Calculated properties

Formula; System; Method; Remark; Result
Ru(0001), with a quarter layer of O in hcp hollows (2×2); C atom (bonded to H, O and 2 C) of intact adsorbed AlMe2(OiPr), coverage 0.99 per nm²; PBEsol ΔSCF on r2SCAN+rVV10 geometries; its lab check passed, but had no case like this; C 1s core-electron binding energy (CEBE) from EF on a scale anchored to one measured line 285.48 eV
clean (111) surface of aluminum; C atom (bonded to 3 H and C) of intact adsorbed EtOH, adsorbed at a surface density of 0.91 × 10¹⁴ per cm²; PBEsol ΔSCF on r2SCAN+rVV10 geometries; "its lab check passed, but had no case like this; the hole is probably overscreened in this small cell"; C 1s core-electron binding energy (CEBE) from EF on a scale anchored to one measured line 285.98 eV
monoclinic HfO2(-111) hydroxylated to 2.3 bridged and 2.3 terminal OH groups/nm²; C atom (bonded to 2 H, C and Si) of intact adsorbed Si(nPr)(OMe)3, adsorbed at a surface density of 0.76 × 10¹⁴ per cm²; r2SCAN ΔSCF on r2SCAN+rVV10 geometries; its lab check passed, but had no case like this; C 1s BE (vs. E_vac of the adsorbate-free surface, one-point calibration to experiment) 288.88 eV
α-cristobalite SiO2(101) with 4.9 single silanols per nm²; "C atom (in C3H11HfO3Si; bonded to 3 H and Si; one of 3 alike) of the adsorbed product of the step Hf-O-H* + SiMe3(NMe2) → Hf-O-SiMe3* + HNMe2 (earlier: HfCl4 binds at O-H and loses Cl as HCl, then H2O replaces the grafted group's Cl with OH, releasing HCl (three times)), coverage 0.61 per nm²"; HSE06 ΔSCF on r2SCAN+rVV10 geometries; "its lab check passed, but had no case like this; the product may have lower forms"; C 1s BE (vs. E_vac of the adsorbate-free surface, one-point calibration to experiment) 289.70 eV
pristine NiAl(110); "C atom (bonded to 3 H and C; one of 2 alike) of intact adsorbed acetone, adsorbed at a surface density of 1.08 × 10¹⁴ per cm²"; r2SCAN ΔSCF on r2SCAN+rVV10 geometries; its lab check passed, but had no case like this; C 1s core-electron binding energy (CEBE) from EF on a scale anchored to one measured line 284.21 eV
0.5 ML O(3-fold hollow)/Mo(110)-(2×1); "C atom (in C2H6N; bonded to 3 H and N; one of 2 alike) of reacted HfCp(NMe2)3 (split into C9H17HfN2 (on Mo and O) and C2H6N (on Mo)), adsorbed at a surface density of 0.89 × 10¹⁴ per cm²"; PBEsol ΔSCF on r2SCAN+rVV10 geometries; "its lab check passed, but had no case like this; other products may be lower"; C 1s core-electron binding energy (CEBE) from EF on a scale anchored to one measured line 285.18 eV
bare cubic TaN(100), distorted; "C atom (in C4F2; bonded to F and C, and to N of the surface) of reacted hexafluorobutadiene (split into C4F2 (on N and Ta) and 4 × F (on Ta)), coverage 0.65 per nm²"; r2SCAN ΔSCF on r2SCAN+rVV10 geometries; "its lab check passed, but had no case like this; the thin slab distorts; the surface is metastable, as it has a lower form; the slab is probably too thin, so it may be 0.4 eV off; other products may be lower"; C 1s core-electron binding energy (CEBE) from EF on a scale anchored to one measured line 286.68 eV
Ir(111)-(2×2) with 0.25 ML of O in fcc sites; "C atom (bonded to 3 H and N; C-N 1.46 Å; one of 8 alike) of intact adsorbed Ta(NMe2)5, adsorbed at a surface density of 0.98 × 10¹⁴ per cm²"; r2SCAN ΔSCF on r2SCAN+rVV10 geometries; "its lab check passed, but had no case like this; at best metastable, as a reacted form is lower"; C 1s core-electron binding energy (CEBE) from EF on a scale anchored to one measured line 285.35 eV
β-Si3N4(0001) surface with 6.0 NH2 and 6.0 NH groups per nm²; "C atom (in C4H11NSi; bonded to H, N and C) of the adsorbed product of the step N-SiH2(NEt2)* + H → N-SiH2(NEtCHMe)* + H2 (earlier: SiH2(NEt2)2 binds at N-H and loses NEt2 as HNEt2), adsorbed at a surface density of 0.67 × 10¹⁴ per cm²"; PBEsol ΔSCF on r2SCAN+rVV10 geometries; "its lab check passed, but had no case like this; the product may have lower forms; about the mean of a spin-split line"; C 1s BE (vs. E_vac of the adsorbate-free surface, one-point calibration to experiment) 289.05 eV
bare amorphous InGaZnO4; C atom (bonded to 3 H and Al, and to In of the surface) of intact adsorbed AlMe3, coverage 0.86 per nm²; HSE06 ΔSCF on r2SCAN+rVV10 geometries; "its lab check passed, but had no case like this; one small patch, and a learned potential made the glass; at best metastable, as a reacted form is lower"; C 1s BE (vs. E_vac of the adsorbate-free surface, one-point calibration to experiment) 289.63 eV
gaseous diethyl ether (Et2O); "C atom (bonded to 3 H and C; one of 2 alike), molecule in vacuo"; r2SCAN ΔSCF on r2SCAN+rVV10 geometries; -; "vacuum-referenced C 1s core-level binding energy calibrated against one experimental peak 290.62 eV; C 1s XPS peak shift in binding energy, referenced to C with 4 bonded H neighbours in CH4 vapour -0.22 eV; C 1s initial-state shift vs. C bound to 4 H in CH4(g) 0.24 eV; core-hole screening part of the C 1s CLS relative to C coordinated to 4 H in an isolated CH4 molecule -0.46 eV"
pristine TiN(100); "C atom (bonded to 3 H and N; one of 2 alike) of intact adsorbed SiMe3(NMe2), adsorbed at a surface density of 0.86 × 10¹⁴ per cm²"; r2SCAN ΔSCF on r2SCAN+rVV10 geometries; "its lab check passed, but had no case like this; the hole is probably overscreened in this small cell"; C 1s core-electron binding energy (CEBE) from EF on a scale anchored to one measured line 287.10 eV
ZrO2(-111) (monoclinic, clean surface); "C atom (in C3H8N; bonded to 3 H and N) of the adsorbed product of the step Hf(NEtMe)4 → Hf(NEtMe)3* + NEtMe*, adsorbed at a surface density of 0.75 × 10¹⁴ per cm²"; r2SCAN ΔSCF on r2SCAN+rVV10 geometries; "its lab check passed, but had no case like this; the product may have lower forms"; C 1s BE (vs. E_vac of the adsorbate-free surface, one-point calibration to experiment) 290.05 eV
bare NiSi(010), in the setting Pnma, whose b is the shortest axis; "C atom (bonded to O and Co; one of 2 alike) of intact adsorbed Co(CO)3(NO), coverage 0.89 per nm²"; r2SCAN ΔSCF on r2SCAN+rVV10 geometries; "its lab check passed, but had no case like this; the thin slab distorts; the surface is metastable, as it has a lower form; partly dissociated, with a bond stretched by over 18%; a bond of the surface opens"; C 1s core-electron binding energy (CEBE) from EF on a scale anchored to one measured line 286.40 eV
bare Si(100) p(2×2) surface with tilted dimers; "C atom (bonded to H and 2 C; one of 3 alike) of intact adsorbed aniline, adsorbed at a surface density of 0.85 × 10¹⁴ per cm²"; HSE06 ΔSCF on r2SCAN+rVV10 geometries; less sure, as electrons probably drifted into a level that the hole pulls down; C 1s BE (vs. E_vac of the adsorbate-free surface, one-point calibration to experiment) 289.61 eV
gaseous trifluoroacetylacetone (enol) (Htfac); C atom (bonded to 3 H and C), molecule in vacuo; RPBE ΔSCF on r2SCAN+rVV10 geometries; -; "vacuum-referenced C 1s core-level binding energy calibrated against one experimental peak 291.60 eV; C 1s XPS peak shift in binding energy, referenced to C with 4 bonded H neighbours in CH4 vapour 0.76 eV"